Calculated properties

RPBE on r2SCAN+rVV10 geometries predicts that a shorted capacitor of wurtzite Al0.67Sc0.33N (0001) between Ti-ended TiN(111) electrodes (8 cation planes thick, ordered alloy with zigzag chains of the rarer cation, rock-salt TiN strained to fit the film, single domain, with 1/3 N added for each outermost cation at its top interface, polarized toward the top interface) (remark: not checked against measurements; the electrode is strained by up to 5.6%; includes any change in the interface's reconstruction) has an energy relative to the stoichiometric interface (N<sub>2</sub> reference at 0 K, uncorrected) of -1.67 eV per N added.
LDA on r2SCAN+rVV10 geometries predicts that (0001)-oriented wurtzite Al<sub>0.67</sub>Sc<sub>0.33</sub>N between shorted (111)-oriented platinum electrodes (8 cation planes thick, ordered alloy with zigzag chains of the rarer cation, fcc Pt strained to fit the film, abrupt single-domain model, with 1/3 N added for each outermost cation at its top interface, polarized away from the top interface) (remark: not checked against measurements; includes any change in the interface's reconstruction) has an energy relative to the stoichiometric interface (N<sub>2</sub> reference at 0 K, uncorrected) of 0.26 eV per N added.
RPBE on r2SCAN+rVV10 geometries predicts that (0001)-oriented wurtzite Al<sub>0.67</sub>Sc<sub>0.33</sub>N between shorted (111)-oriented aluminum electrodes (8 cation planes thick, ordered alloy with zigzag chains of the rarer cation, fcc Al strained to fit the film, abrupt single-domain model, with 1/3 N added for each outermost cation at its top interface, polarized away from the top interface) (remark: not checked against measurements; an electrode reconstructed; an electrode reconstructed in the reference capacitor; includes any change in the interface's reconstruction) has an energy relative to the stoichiometric interface (N<sub>2</sub> reference at 0 K, uncorrected) of -1.95 eV per N added.